Calculations on a zircon-type erbium vanadate(101) slab (terminated by Er over 2 O, from the bulk band edges) with HSE06 (remark: 4f levels left out) yield an electron affinity (EA) of 2.39 eV. Calculations on an Y2CoS2O14Te2(001) slab (space group P-1) (terminated by Y over O, from the bulk band edges) with r2SCAN+U yield an electron affinity (EA) of 3.33 eV. Calculations on an In2Cu2Se3S(001) slab (space group C2) (terminated by Se over In, from the bulk band edges) with r2SCAN yield an electron affinity (EA) of 4.99 eV. Calculations on a Cu2YO4(11-1) slab (space group C2/c) (terminated by O over YO, from the bulk band edges) with r2SCAN yield an electron affinity (EA) of 4.51 eV. Calculations on the (111) surface of Sr3Sn2O7 (space group Cmcm) (ending in half a plane of Sr over O, from the bulk band edges) with r2SCAN yield an electron affinity (EA) of 1.54 eV. Calculations on a Cr2BiAgO8(112) slab (space group I-4) (terminated by O over O, O and O, from the bulk band edges) with r2SCAN yield an electron affinity (EA) of 5.73 eV. With r2SCAN, we obtain for a Cr2NiS4(20-1) slab (space group C2/m) (terminated by S over Cr, from the bulk band edges) an electron affinity (EA) of 5.22 eV. Calculations on a SnFeAg2Se4(110) slab (space group Pmn2_1) (terminated by FeSe over Se, from the bulk band edges) with HSE06 yield an electron affinity (EA) of 4.73 eV.